Formula & Symmetry & Case & Method & Remark & Result \\
\hline
Pb$_{3}$Si$_{2}$Sn$_{5}$ & Imm2 & (010) plane strained biaxially by -3% & SCAN & - & mean density of states in a window of roughly ±0.2 eV centred on E$_{F}$ 0.129 states/eV per atom; avg. in-plane stress (+ = tension) -2.354 GPa \\
Ag$_{3}$Pd$_{2}$Ti$_{3}$ & R$\bar{3}$m & - & EAM (force field) & without LO-TO splitting & ω$_{max}$(Γ) 289 cm⁻¹ \\
AlCu$_{2}$GaS$_{4}$ & I$\bar{4}$ & +1.5% uniaxial deformation along [110] & HSE06 & doubtful: the cell may not be fully relaxed & σ (uniaxial, tension positive) 1.579 GPa \\
FeIr3 & I4/mmm & - & r²SCAN+rVV10 & - & mean density of states in a window of roughly ±0.2 eV centred on E$_{F}$ 0.664 states/eV per atom; Fermi velocity averaged over the Fermi surface 4.459 10⁵ m/s; spin polarization near E$_{F}$ 3.61 %; largest on-site spin moment 3.200 μB \\
Zr2WReS8 & Pmm2 & - & r²SCAN+D3(BJ) & - & mean density of states in a window of roughly ±0.4 eV centred on E$_{F}$ 0.358 states/eV per atom \\
Mo$_{6}$PbSn & P4/mmm & - & LDA & - & calculated energy gap 0.0 eV \\
Co$_{4}$Ga$_{3}$Zn & P4/mmm & - & HSE06 & - & elastic modulus C$_{33}$ 305.9 GPa; elastic modulus C$_{44}$ 125.5 GPa; Poisson's ratio (Voigt–Reuss–Hill average) 0.262; longitudinal acoustic velocity (polycrystalline average) 6.061 km/s; transverse sound velocity v$_{t}$ of the polycrystalline aggregate 3.440 km/s; θ$_{D}$^el 505.0 K \\
Ni5B2 & Cmmm & spins ferromagnetic & HISS & doubtful: the cell isn't fully relaxed & net magnetic moment μ 0.4 Bohr magnetons per atom \\
O$_{10}$P$_{2}$TaV & P4mm & - & TPSS & - & calculated direct band gap 1.846 eV \\
HgSe$_{5}$Sn$_{4}$ & I4/m & - & r2SCAN & - & mean density of states in a window of roughly ±0.2 eV centred on E$_{F}$ 0.284 states/eV per atom \\
GeMgO$_{6}$Sc$_{2}$ & R3 & - & PBEsol & - & E$_{f}$ -2.9 eV/atom \\
C8H19AlCl2N2 & P21, No. 4 & - & vdW-DF3-opt2 & - & m$_{e}$* 1.08 mₑ \\
Co$_{2}$PdSi$_{4}$Ti & Pm & - & PBEsol & - & D$_{calc}$ 6.197 g/cm3; mean NN distance 2.326 Å; a-axis length 5.901 Å; b 2.873 Å; c 6.225 Å; lattice parameter β (conventional cell) 102.5 deg \\
Ga$_{3}$O$_{14}$SbSi$_{2}$Sr$_{3}$ & P321 & - & WC & doubtful & hole effective mass m$_{h}$* harmonically averaged over directions 4.558 mₑ \\
Cl$_{6}$Mg$_{2}$Mn & C2/m & ↑↓↑↓ spin stacking of (110) planes & B3PW91 & - & calculated energy gap 5.5 eV \\
CaGeHg & P6$_{3}$mc & - & r2SCAN & - & E$_{f}$ -0.5 eV/atom \\
Ag$_{4}$Sn & C2/m & - & r²SCAN+SOC & doubtful & mean density of states in a window of roughly ±0.2 eV centred on E$_{F}$ 0.246 states/eV per atom \\
Ba$_{2}$P$_{3}$Pd$_{2}$Pt$_{2}$ & I$\bar{4}$m2 & - & PET-MAD-S 1.6 (machine-learned potential) & - & cell volume per atom 20 Å³ per atom \\
Mg2Ge & Pnma & -1.6% biaxial strain in the (001) plane & r2SCAN & - & cell volume per atom 19 Å³ per atom \\
AgC$_{2}$N$_{3}$ (silver dicyanamide) & Cmcm & +2% uniaxial deformation along [001] & r2SCAN & doubtful & a-axis length 3.517 Å \\
C$_{4}$MoSiTi$_{2}$ & P3m1 & (0001) plane strained biaxially by -1% & r2SCAN & - & a-axis length 3.198 Å; c 22.02 Å; D$_{calc}$ 4.559 g/cm3; mean NN distance 1.962 Å; minimum distance from Mo to its nearest neighbors 1.952 Å; distance from Mo to its farthest first-shell neighbor 2.079 Å \\
BaBrLaO$_{2}$ & I4mm & - & revTPSS & - & E$_{f}$ -2.9 eV/atom \\
Hf2TiW3C2 & P3m1 & - & SCAN+rVV10 & - & calculated energy gap 0.0 eV \\
Sr4Hf3O10 & I4/mmm & at 5 GPa & r2SCAN & - & m$_{e}$* 0.50 mₑ \\
Nb$_{4}$O$_{5}$ & P4$_{2}$/nmc & (100) plane strained biaxially by +1.2% & PBEsol+DMFT & - & highest long-lived on-site d-electron moment in the paramagnetic (PM) phase 0.093 μB; largest instantaneous d-shell magnetic moment 1.581 μB; mass enhancement factor 1.136 \\
Cr7Si & I4/mmm & - & PBEsol & - & E$_{f}$ -0.1 eV/atom \\
AlGaInN$_{3}$ & I4mm & - & PET-MAD-S 1.6 (machine-learned potential) & - & elastic modulus C$_{44}$ 106.8 GPa; Poisson's ratio (Voigt–Reuss–Hill average) 0.272; longitudinal acoustic velocity (polycrystalline average) 7.149 km/s; transverse sound velocity v$_{t}$ of the polycrystalline aggregate 4.001 km/s; θ$_{D}$^el 598.5 K \\
Cd$_{5}$S$_{6}$SeZn$_{2}$ & R3m & -1% uniaxial deformation along [0001] & r2SCAN & - & m$_{e}$* 0.15 mₑ \\
As$_{3}$PRh$_{4}$V$_{4}$ & Pm & - & HISS & - & mean density of states in a window of roughly ±0.4 eV centred on E$_{F}$ 0.310 states/eV per atom; spin polarization near E$_{F}$ -32.69 %; largest on-site spin moment 2.333 μB \\
Hg$_{3}$Mg$_{5}$S$_{7}$Se & P3m1 & (0001) plane strained biaxially by -2% & PBEsol & - & m$_{e}$* 0.15 mₑ \\
SrGa$_{2}$O$_{4}$ (strontium gallate) & Pnma & - & r2SCAN & - & m$_{e}$* 0.30 mₑ \\
HfSe$_{2}$Te$_{2}$V & P$\bar{3}$m1 & - & rev-vdW-DF2 & - & cell volume per atom 24 Å³ per atom \\